{"compound": "Si", "space_group": "Fd3̄m", "system": "interstitial Ga at the Frank partial of interstitial type, Burgers vector 1/3⟨111⟩, line along ⟨110⟩, fault plane (111), core structure: 5/7 ring, with every atom fourfold, one defect per 15.4 Å of line", "method": "dielectric-dependent r²SCAN hybrid on r²SCAN geometries", "remark": "the same calculation in r2SCAN missed its lab check", "binding energy to the dislocation (positive if they attract, charge +1) [eV]": 1.53}
{"compound": "SiC", "space_group": "F4̄3m", "system": "interstitial O at the Si core of the 90° Shockley partial, Burgers vector 1/6⟨112⟩, line along ⟨110⟩, glide plane (111), core structure: glide set, with the double-period reconstruction, one defect per 12.3 Å of line", "method": "dielectric-dependent r²SCAN hybrid on r²SCAN geometries", "remark": "the same calculation in r2SCAN missed its lab check in Si", "binding energy to the dislocation (positive if they attract, charge 0) [eV]": 3.65}
{"compound": "GaAs", "space_group": "F-43m", "system": "Ga vacancy at the Ga core of the perfect 60° dislocation, Burgers vector 1/2⟨110⟩, line along ⟨110⟩, glide plane (111), core structure: glide set, with a 5/7 ring and a single period, one defect per 16.0 Å of line", "method": "HSE06 on r²SCAN geometries", "remark": "the same calculation in r2SCAN missed its lab check in Si; includes the potential of a charged line, which depends on the cell", "binding energy to the dislocation (positive if they attract, Fermi level 0.17 eV above the valence band) [eV]": 2.19, "binding energy to the dislocation (positive if they attract, Fermi level 1.08 eV above the valence band) [eV]": 1.75}